DFT results

Q: What does HISS give for a (010) slab of orthorhombic Y2Te3 (yttrium(III) telluride) (Fddd, orthorhombic) (d_slab = 12.1 Å)?
A: The calculated band gap is 1.78 eV.

Task: estimate the PBEsol result for a thin (100)-oriented layer of Pd4Au4Ag (thickness ≈ 8 Å, indices referred to the ordered cell, Li substituted for the outermost Au).
Answer: calculated band gap 0.00 eV

Q: What does HSE06 give for a neutral indium vacancy (V_In) in tetragonal La5Ag2In (I4/mcm, tetragonal) (32-site supercell)?
A: The density of states within about 0.4 eV of the Fermi level is 1.006 states/eV per atom.

Task: estimate the HISS result for the (110) tetragonal Co5Si surface (P4/mmm, tetragonal) (d_slab = 5.4 Å) (remark: doubtful: the cells may be in different spin or electronic states, so their differences needn't come from the stated change).
Answer: work function 4.15 eV

Task: estimate the HISS result for arsenic at the germanium position (As_Ge) in a sheet of GeSbTe3 (with 14.3% arsenic) (remark: doubtful).
Answer: work function 5.20 eV

Task: estimate the r²SCAN-L result for a neutral carbon vacancy (V_C) (site 1 of 2) in trigonal TaNb2CN2 (P3m1, trigonal) (48-site supercell).
Answer: density of states within about 0.4 eV of the Fermi level 0.332 states/eV per atom

Q: What does SG4 give for monoclinic Ti6C2NO3 (C2/m, monoclinic)?
A: The density of states within about 0.4 eV of the Fermi level is 0.410 states/eV per atom.

Task: estimate the HSE06 result for germanium at the indium position (Ge_In) in L12 Pt3In (Pm-3m, cubic) (site fraction 1/8).
Answer: density of states within about 0.4 eV of the Fermi level 0.539 states/eV per atom

Q: What does r2SCAN give for the (101) surface of Ba2CaCu2ZnO6 (P4/mmm) (11.0 Å film)?
A: The density of states within about 0.2 eV of the Fermi level is 0.161 states/eV per atom.

Task: estimate the r²SCAN+SOC result for a neutral Y vacancy in Y2Zn4GaAl3 (P-4m2) (30-atom cell, from the pure elements) (remark: doubtful: it includes the strain energy of another functional's geometry).
Answer: formation energy 3.90 eV

Q: What does r²SCAN+D3(BJ) give for a nanosheet of hexagonal ZrSe2 (zirconium diselenide) (P-6m2, hexagonal) (5-layer slab)?
A: The cleavage energy is 0.65 J/m2.

Task: estimate the PBEsol result for orthorhombic ordered Hg0.25Zn0.75S (Amm2, orthorhombic).
Answer: volume 20.7 Å³/atom